Calculated properties

| Formula | Symmetry | Case | Theory | Remark | Result |
|---|---|---|---|---|---|
| cubic Sr3AsCl3 | Pm-3m, no. 221 | - | PBE+D3 | - | calculated electronic band gap 1.55 eV |
| trigonal Nb2TaC3 | P-3m1, no. 164 | - | PBE | - | mean density of states in a window of roughly ±0.2 eV centred on EF 0.344 states/eV per atom |
| orthorhombic Hg2CdS3 | C222, no. 21 | - | MACE-MPA-0 (machine-learned potential) | - | Voigt–Reuss–Hill shear modulus 14.95 GPa; Hill-averaged Young's modulus 40.74 GPa |
| NbSnSe4 | - | sheet | revPBE | - | mean density of states in a window of roughly ±0.2 eV centred on EF 0.442 states/eV per atom |
| tetragonal Sc2CH2 | I-4m2, no. 119 | - | vdW-DF-cx | - | formation energy per atom -0.30 eV per atom |
| Ti3MoS7Se | P3m1 | - | PBE+D3(BJ) | - | volume 18.3 Å^3/atom |
| Cd2HgBr3I3 | I-4m2 | at 2 GPa | PBE+D3(BJ) | doubtful | mean density of states in a window of roughly ±0.2 eV centred on EF 0.046 states/eV per atom |
| In2SeS | - | 2D sheet | PBE+D3 | doubtful | ionisation energy 6.25 eV |
| cubic Si3As4 | Fd-3m, no. 227 | - | PBE | doubtful: it includes the strain energy of another functional's geometry | formation energy per atom 0.17 eV per atom |
| tetragonal Ti2HfPb3O9 | P4mm, no. 99 | - | SevenNet-0 (machine-learned potential) | - | volume 14.0 Å^3/atom |
| rhombohedral AlGa2InO6 | R3, no. 146 | - | MACE-MPA-0 (machine-learned potential) | - | elastic constant C44 73.67 GPa; Poisson's ratio (Voigt–Reuss–Hill average) 0.300; speed of sound (longitudinal, polycrystalline) 7.002 km/s; aggregate shear-wave velocity VS 3.745 km/s; Debye characteristic temperature from elastic data 571.5 K |
| trigonal Al6PAs2Sb3 | P3m1, no. 156 | biaxially strained by +2.25% in the (0001) plane | PET-OMat-S (machine-learned potential) | - | lowest optical phonon frequency at Γ (imaginary shown as negative) 36.79 cm-1 |